Computed values

Formula	Symmetry	experiment	Theory	Remark	Result
Pb3Mg3Y2	P63/mcm	-	r²SCAN	-	E_f -0.4 eV/atom
Pd3Co2Fe	P4/mmm	-	r2SCAN, harmonic	-	minimum optical phonon frequency at q = 0 (r2SCAN, imaginary given as negative) 96 cm⁻¹; maximum Γ-point phonon frequency ω_max (r²SCAN, no non-analytic term correction) 275 cm⁻¹; ω_min at cell-doubling q-points (r2SCAN, negative if imaginary) 51 cm⁻¹; frequency of the most unstable phonon mode from r2SCAN (negative, or 0 if all modes are stable) 0 cm⁻¹; max. phonon freq. (r2SCAN) 306 cm⁻¹; r²SCAN mean phonon frequency 175 cm⁻¹
Mg2GeSiN4	Pmn21	-	r²SCAN	-	shear modulus 93 GPa; E 236 GPa
Ba3Mg4Ge4	Immm	-	r2SCANh	-	calculated electronic band gap 0.1 eV
thortveitite-type In2Si2O7	-	density = 5112 kg/m³	r2SCAN+rVV10	-	density ρ 5.05 g/cm^3; energy relative to competing phases -27 meV atom⁻¹; cohesive energy 5.73 eV/atom
TiMgN2	P4/mmm	-	r²SCAN	-	average volume per atom 10 Å³/atom
SiC	P21	SiC (cubic, F-43m): smallest direct gap = 6.0 eV (300 K); SiC (moissanite (hexagonal), P63mc): density = 3.2 g/cm³	r2SCANh	-	calculated lowest direct bandgap 3.38 eV; density ρ 3.21 g/cm^3; energy relative to competing phases 40 meV atom⁻¹
YInB2O6	R-3	-	HSE	-	average volume per atom 11 Å³/atom
L12 AuPd3	-	-	r²SCAN	-	bulk modulus B0 174 GPa
Ga4Sb3As(100) surface	P-43m	-	r²SCAN	on (100), next to Ga	E_ads(dissociated H2, adjacent fragments, r2SCAN) -0.52 eV
V2O5	P4/n	V2O5 (Pmmn): band gap = 2.17 eV	HSE	-	calculated electronic band gap 2.6 eV
Si2O3Cl2	R-3	-	HSE	-	calculated electronic band gap 7.2 eV